Computed values

With r²SCAN+rVV10, we obtain for a slab model of the monoclinic HfO2 (001) surface (P21/c, free-standing, 8 cation layers) (each face losing 2 O per 26 Å² and gaining 2 F for every O lost) (remark: not checked against measurements) a mean cation Bader charge in cation layer 1 (counted from the surface, mean of both faces) of 2.74 e, a mean cation Bader charge in cation layer 2 (counted from the surface, mean of both faces) of 2.65 e, a mean cation Bader charge in cation layer 3 (counted from the surface, mean of both faces) of 2.65 e and a mean cation Bader charge in cation layer 4 (counted from the surface, mean of both faces) of 2.65 e.

With HSE06 (partly with r²SCAN force constants) + T-matrix and Boltzmann transport, we obtain for Cd on Mg's site in MgO in Fm-3m (neutral, 1e20 defects/cm³) (remark: the same calculation in r2SCAN missed its lab check) a lattice thermal conductivity at 300 K (with only the defect's mass change) of 44.6 W/(m K) and a lattice thermal conductivity at 300 K (with only the defect's force-constant change) of 49.5 W/(m K).

Calculations on the reaction SiH2Cl2(g) → SiHCl2* + H* (dissociative adsorption; SiHCl2 goes to the Ge atom and H to the Si atom) at neighbouring atoms of two dimers in one row (bare Si and bare Ge) on clean Si(001)-(2×1) (2.36 nm² supercell) with rev-vdW-DF2//r²SCAN+rVV10 (remark: not checked against measurements) yield an adsorption energy before reaction (negative if bound) of -0.44 eV.

Calculations on H2O adsorbed on a full inhibitor layer of butanethiol (bound by BuSH + OH* → C4H9S* + H2O; 3.0 per nm²) on hydroxylated monoclinic ZrO2(-111), with 4.5 bridging OH per nm² (1.33 nm² cell, gas at 10 Pa) with transition-state theory on ωB97M-V//r²SCAN+rVV10 (remark: r2SCAN+rVV10 missed its lab check on layers' densities and losses) yield a log10 of the equilibrium fractional coverage by the intact molecule, ignoring reactions (250 °C) of -3.6.

Calculations on Si(OEt)4 adsorbed on bare α-quartz SiO2(0001), closed by siloxane bridges (molecularly adsorbed at 0.70 per nm²) with rev-vdW-DF2//r²SCAN+rVV10 (remark: not checked against measurements) yield an adsorption energy (negative if bound) of -0.66 eV.

Calculations on the gas-phase reaction BH2(OH) → BH(OH) + H with r²SCAN-D4//PBE0-D3(BJ) (remark: not checked against measurements) yield a bond dissociation enthalpy at 298 K of 413.8 kJ/mol.

Calculations on a Ga atom (bonded to 4 O; 2.60 Å from the defect) at an O vacancy (charge 0; the missing O was bonded to 1 In, 1 Ga and 1 Zn; nearest metals Zn at 1.6 Å, Ga at 1.9 Å, In at 1.9 Å, Ga at 2.6 Å and Ga at 3.0 Å) in am-InGaZnO4 with DFT-r2SCAN (remark: not checked against measurements; a learned potential made the glass; with the core hole its sign may differ) yield an initial-state Ga 1s binding-energy shift (relative to its element's mean in the defect-free film) of -0.26 eV and an initial-state Ga 1s binding-energy shift (relative to the same atom without the defect) of -0.21 eV.

Calculations on the gas-phase dissociative electron attachment e⁻ + TeH(NMe2) → Te(NMe2)⁻ + H with r²SCAN-D4//ωB97X-D3(BJ) (remark: not checked against measurements) yield a thermochemical threshold energy at 0 K of 0.89 eV.

With HSE06 on r²SCAN geometries, we obtain for an O atom (bonded to 1 In, 1 Ga and 1 Zn; 1.81 Å from the defect) at interstitial H (charge +1; as a hydroxyl; nearest metals Ga at 2.4 Å, Ga at 2.6 Å, In at 2.8 Å, Zn at 3.1 Å and In at 3.3 Å) in amorphous indium gallium zinc oxide with an atomic ratio of In:Ga:Zn = 1:1:2 (remark: such values missed their lab check; a learned potential made the glass; the sign means little, as η is near 1) a quadrupole coupling C_Q of ¹⁷O of 3.83 MHz.

With DFT-r2SCAN, we obtain for Te on Si's site in diamond cubic Si in Fd-3m (in its lowest form at each charge) a transition level above valence band (+1/0) of 0.68 eV, a pressure coefficient of the transition level's height above the valence band (+1/0) of -12 meV/GPa and a pressure coefficient of the transition level's depth below the conduction band (+1/0) of -6 meV/GPa. In experiments on Si (Fd-3m), the defect level below the conduction band is 198.8 meV, or 0.1988 eV (for Te, donor, optical ionisation energy).

Calculations on VSi2 in P6222 (0.2 at.% excess V) with RPBE + dilute-defect thermodynamics (remark: the same calculation in r2SCAN missed its lab check on diffusion in compounds) yield an effective activation energy at 300 °C of diffusion by the Si vacancy, formation plus migration (along c) of 1.97 eV, an effective activation energy at 300 °C of diffusion by the Si interstitial, formation plus migration (along c) of 5.72 eV and an effective activation energy at 300 °C of diffusion by the V interstitial, formation plus migration (along c) of 5.19 eV.

Calculations on an isolated pair of neutral Si and Ag atoms (lowest electronic state found, relative to the separate atoms) with scalar-relativistic MP2 (remark: not checked against measurements; less sure, as one determinant describes the pair poorly) yield an interaction energy (0.8 Å apart) of 272.4 eV.

With r²SCAN+rVV10, we obtain for one platinum atom on an unsupported 1T-phase HfSe2 monolayer with one selenium vacancy on the upper side (landing site when arriving from above) (remark: this method missed its lab check) a height above the sheet's mid-plane of 1.48 Å.

With DFT-r2SCAN, we obtain for a pair of oxygen interstitials in copper dialuminide in I4/mcm (theta-phase structure, 96 sites per supercell, 2.59 Å from each other, 2 bridging host atoms, both O atoms 4-fold coordinated by aluminum) a change in the relaxation volume on pairing of -1.1 Å³, a largest displacement of a host atom of 0.21 Å and a shortest O-Al distance of 1.88 Å.

With scalar-relativistic r²SCAN, we obtain for an isolated neutral Zn–Zr atom pair (lowest electronic state obtained, classical binary collision, repulsive part of the potential only, energy in the centre-of-mass frame) (remark: not checked against measurements) a momentum-transfer cross section (at 100 eV) of 4.09 Å², a momentum-transfer cross section (at 300 eV) of 2.51 Å², a momentum-transfer cross section (at 1000 eV) of 1.40 Å² and a momentum-transfer cross section (at 3000 eV) of 0.747 Å².

With HSE06 on r²SCAN geometries, we obtain for a Zn atom (bonded to 4 O; 2.90 Å from the defect) at interstitial H (charge +1; as a hydroxyl; nearest metals Zn at 2.4 Å, Zn at 2.4 Å, Zn at 2.5 Å, Zn at 2.9 Å and Zn at 2.9 Å) in In-Zn-O in the amorphous phase (In:Zn at. ratio 1:3) (remark: such values missed their lab check; a learned potential made the glass) a quadrupole coupling C_Q of ⁶⁷Zn of 33.1 MHz.